[DFT-LDA] C3Cl3N3 (C2/c): directionally averaged hole effective mass (harmonic mean) = 1.646 m0